At the HSE06 level, a W substitutional in Si (charge -1, spin 1/2, about D2d symmetry, nucleus: Si with 4 Si at 2.35 to 2.36 Å, 7.71 Å from the atom with the most spin, mean of 4 alike) (remark: the isotropic part lacks core polarization) shows a ²⁹Si A-tensor principal component of least magnitude of -2.22 MHz, a ²⁹Si hyperfine parameter A2 (principal values ordered by magnitude) of -2.36 MHz and a largest-magnitude principal value of the ²⁹Si hyperfine tensor of -2.73 MHz.